compound	space group	case	method	remark	result
ordered Sn0.4Si0.6	Imm2	at 6 GPa	r2SCAN	-	DOS within ~0.2 eV of E_F 0.063 states/eV per atom
K2PbF2Cl2	I4/mmm	-	PBEsol	without LO-TO splitting	ω_max(Γ) 218 cm-1